Simulation summary

Formula  System  Method  Remark  Result
the aqueous reaction Si(NH2)2(OSiH3)(NHSiH3) + H2O2 → SiH3(NH2) + Si(NH2)2(OOH)(OSiH3)  undissociated molecules at 1 mol/L in pure water, no explicit solvent  r2SCAN-D4/SMD//B3LYP-D4  checked against only a few measurements  ΔG_rxn at 25 °C -23.8 kJ/mol
aqueous reaction HOCl + H16Si10 (SMILES [SiH2]1[SiH]2[SiH2][SiH]3[SiH2][SiH]1[SiH2][SiH]([SiH2]2)[SiH2]3) → HCl + H16OSi10 (SMILES O1[SiH2][SiH]2[SiH2][SiH]3[SiH2][SiH]1[SiH2][SiH]([SiH2]2)[SiH2]3)  undissociated molecules at 1 mol/L in pure water, no explicit solvent  DLPNO-CCSD(T)/CBS//B3LYP-D4 plus ωB97M-V/SMD solvation  checked against only a few measurements  ΔG_rxn at 25 °C -377.8 kJ/mol
the aqueous reaction NH2OH + GeH2(OH)(SiH3) → GeH2(OH)(ONH2) + SiH4  undissociated molecules at 1 mol/L in pure water, no explicit solvent  LC-ωPBE-D3(BJ)/SMD//B3LYP-D4  checked against only a few measurements  ΔG_rxn at 25 °C -18.3 kJ/mol
the aqueous reaction HOCl + SiH2(OH)(SiH3) → HCl + SiH2(OH)(OSiH3)  undissociated molecules at 1 mol/L in pure water, no explicit solvent  DLPNO-CCSD(T)/CBS//B3LYP-D4 plus ωB97M-V/SMD solvation  checked against only a few measurements  ΔG_rxn at 25 °C -456.2 kJ/mol
the aqueous reaction H2O + Zr(OH)3(OZrF2(OH)) → ZrF2(OH)2 + Zr(OH)4  undissociated molecules at 1 mol/L in pure water, no explicit solvent  DLPNO-CCSD(T)/CBS//B3LYP-D4 plus ωB97M-V/SMD solvation  checked against only a few measurements  ΔG_rxn at 25 °C 12.6 kJ/mol
aqueous reaction CH3C(O)OOH + Si(OH)3(Si(OH)3) → CH3COOH + Si(OH)3(OSi(OH)3)  undissociated molecules at 1 mol/L in pure water, no explicit solvent  r2SCAN-D4/SMD//B3LYP-D4  checked against only a few measurements  ΔG_rxn at 25 °C -575.7 kJ/mol
reaction HF + Zr(OH)₃(OZrF₂(OH)) → ZrF₃(OH) + Zr(OH)₄ in aqueous solution  undissociated molecules at 1 mol/L in pure water, no explicit solvent  ωB97M-V/C-PCM//B3LYP-D4  checked against only a few measurements  ΔG_rxn at 25 °C -42.5 kJ/mol
H₂O₂ + Sn(OH)₃(NHSnF₃) → SnF₃(OOH) + Sn(OH)₃(NH₂) (in water)  undissociated molecules at 1 mol/L in pure water, no explicit solvent  ωB97M-V/SMD//B3LYP-D4  checked against only a few measurements  ΔG_rxn at 25 °C 27.7 kJ/mol; electronic energy change of the reaction 36.7 kJ/mol
the aqueous reaction H2O2 + GeH(OH)(SiH3)2 → H2O + GeH(OOH)(SiH3)2  undissociated molecules at 1 mol/L in pure water, no explicit solvent  DLPNO-CCSD(T)/CBS//B3LYP-D4 plus ωB97M-V/SMD solvation  checked against only a few measurements  ΔG_rxn at 25 °C 1.5 kJ/mol
solution-phase reaction SiF₃(Si(GeH₃)₂(SiH₃)) + H₂O₂ → SiF₃(OSi(GeH₃)₂(SiH₃)) + H₂O (solvent: water)  undissociated molecules at 1 mol/L in pure water, no explicit solvent  ωB97M-V/C-PCM//B3LYP-D4  checked against only a few measurements  ΔG_rxn at 25 °C -503.7 kJ/mol
S(O)₂(OH)(OOH) + Ge(OH)(SiH₃)₃ → H₂SO₄ + Ge(OH)(SiH₃)₂(OSiH₃) (in water)  undissociated molecules at 1 mol/L in pure water, no explicit solvent  PBE0-D3(BJ)/SMD//B3LYP-D4  checked against only a few measurements  ΔG_rxn at 25 °C -439.7 kJ/mol
aqueous reaction H5FO9Si6 (SMILES F[Si]12O[SiH]3O[SiH]4O[SiH](O3)O[SiH](O[SiH](O4)O1)O2) + H3PO4 → H8FO13PSi6 (SMILES O=P(O)(O)O[Si]1(F)O[SiH]2O[SiH]3O[SiH](O)O[SiH](O3)O[SiH](O2)O1)  undissociated molecules at 1 mol/L in pure water, no explicit solvent  ωB97M-V/C-PCM//B3LYP-D4  checked against only a few measurements  ΔG_rxn at 25 °C 28.8 kJ/mol